* CuMg2GaS4 (space group I-42m): DFT (r2SCAN) (remark: signs depend on the cell's orientation) piezo constant e14 -0.27 C/m², piezo constant e36 -0.18 C/m²
* gamma-Li₂BeSiO₄: DFT (r2SCAN) (remark: signs depend on the cell's orientation) piezo constant e14 0.20 C/m², piezo constant e25 0.17 C/m², piezo constant e36 0.08 C/m²
* Cu₃CoF₈ (space group P1): r2SCAN+U and HSE06 (remark: signs depend on the cell's orientation) piezo constant e31 0.12 C/m², piezo constant e32 0.01 C/m², piezo constant e33 -0.24 C/m², piezo constant e34 -0.04 C/m², piezo constant e35 0.00 C/m², piezo constant e36 -0.01 C/m²
* TaTeO₅ (space group P1): DFT (r2SCAN) (remark: signs depend on the cell's orientation) piezo constant e31 0.38 C/m², piezo constant e32 1.15 C/m², piezo constant e33 0.09 C/m², piezo constant e34 -0.10 C/m², piezo constant e35 -0.11 C/m², piezo constant e36 -0.64 C/m²
* Zn₃Se₂S (space group Cc): DFT (r2SCAN) (remark: signs depend on the cell's orientation) piezo constant e11 0.03 C/m², piezo constant e12 -0.03 C/m², piezo constant e13 0.00 C/m², piezo constant e15 0.02 C/m², piezo constant e24 0.03 C/m², piezo constant e26 -0.03 C/m²
* Hf3O3N2 (space group Cm): DFT (r2SCAN) (remark: signs depend on the cell's orientation) piezo constant e31 0.10 C/m², piezo constant e32 0.18 C/m², piezo constant e33 0.53 C/m², piezo constant e35 0.23 C/m²
* Cd₅Se₄S (space group P3m1): r2SCAN+rVV10 and r2SCAN (remark: signs depend on the cell's orientation) piezo constant e15 0.16 C/m², piezo constant e22 -0.02 C/m², piezo constant e31 0.20 C/m², piezo constant e33 -0.37 C/m²
* Ba2ZnGe2OS6 (space group P-421m): DFT (r2SCAN) (remark: signs depend on the cell's orientation) piezo constant e14 -0.16 C/m², piezo constant e36 -0.08 C/m²
* MnTiVSe2S2 (space group Cm): r2SCAN and PBEsol+U (remark: signs depend on the cell's orientation) piezo constant e11 0.25 C/m², piezo constant e12 -0.12 C/m², piezo constant e13 -0.57 C/m², piezo constant e15 -0.10 C/m², piezo constant e24 -0.13 C/m², piezo constant e26 0.06 C/m²
* Cu₃POSe₃ (space group Cm): DFT (r2SCAN) (remark: signs depend on the cell's orientation) piezo constant e11 -0.41 C/m², piezo constant e12 -0.02 C/m², piezo constant e13 -0.21 C/m², piezo constant e15 0.30 C/m², piezo constant e24 0.20 C/m², piezo constant e26 0.02 C/m²
* Ca₄ZnO₅ (space group I4): DFT (r2SCAN) (remark: signs depend on the cell's orientation) piezo constant e14 0.05 C/m², piezo constant e15 -0.12 C/m², piezo constant e31 -0.03 C/m², piezo constant e33 -1.26 C/m²
* MgIn2SnAs4 (space group I-42m): r2SCAN+rVV10 and r2SCAN (remark: signs depend on the cell's orientation) piezo constant e14 0.01 C/m², piezo constant e36 0.00 C/m²
* In₃AlSb₄ (space group I4̄2m): r2SCAN+rVV10 and r2SCAN (remark: signs depend on the cell's orientation) piezo constant e14 0.10 C/m², piezo constant e36 0.11 C/m²
* NaGaCl₄ (space group P2₁2₁2₁): r2SCAN+rVV10 and r2SCAN (remark: signs depend on the cell's orientation) piezo constant e14 -0.01 C/m², piezo constant e25 0.03 C/m², piezo constant e36 0.12 C/m²
* AgAlS2 (space group P3m1): DFT (r2SCAN) (remark: signs depend on the cell's orientation) piezo constant e15 0.37 C/m², piezo constant e22 -1.43 C/m², piezo constant e31 0.05 C/m², piezo constant e33 -0.45 C/m²
* Na₃Co(CO₃)(PO₄) (space group P2₁): r2SCAN+U and HSE06 (remark: signs depend on the cell's orientation) piezo constant e14 0.00 C/m², piezo constant e16 -0.01 C/m², piezo constant e21 0.02 C/m², piezo constant e22 0.12 C/m², piezo constant e23 -0.01 C/m², piezo constant e25 0.03 C/m²